Calculated properties

Crystal	Case	Functional	Remark	Log10 of the uptake rate on Co(0001) over that on SiO2 (250 °C)	Log10 of the uptake rate on Co(0001) over that on SiO2 (400 °C)	Log10 of the uptake rate on Co(0001) over that on SiO2 (550 °C)
bare Co(0001) vs. a-SiO2 (4.1 OH/nm²)	initial uptake of MoCl5 with no inhibitor, precursor at 10 Pa	transition-state theory on optB88-vdW//r2SCAN+rVV10 (no better than guessing on published processes)	r2SCAN+rVV10 missed its lab check on sticking probabilities; first steps on ideal surfaces, not a film's selectivity; one patch of a glass that a learned potential made; the slab has a lower form; this approach missed its lab check on selectivity; uptake on Co(0001) may be too high; uptake on SiO2 may be too low	0.0	0.4	1.0